Simulation summary

(11-20)-oriented theta-TaN surface, 4.4 Å film by SevenNet-0 (machine-learned potential) → surface energy 2.12 J/m²
(101)-oriented Au2In surface [I4/mcm], 9.1 Å film by DFT-r2SCAN → surface energy 0.76 J/m²